r²SCAN gives C substituting for Si at the Σ5 (310)[001] symmetric tilt grain boundary in fluorite CoSi2 (1.12 solute atoms per nm²) (remark: a lower structure may exist) a minimum C-Co internuclear distance of 1.89 angstrom, a minimum C-Si internuclear distance of 2.07 angstrom, a net Bader charge of the C solute atom of -1.29 e and an expansion normal to the boundary relative to the clean boundary of -0.06 angstrom.
RPBE predicts that an interstitial C atom in cobalt metal in #225 (ferromagnetic, most stable site, C next to 6 Co) has a shortest carbon-cobalt distance of 1.88 angstrom and a distance from C to the nearest ideal Co lattice site of 1.78 angstrom.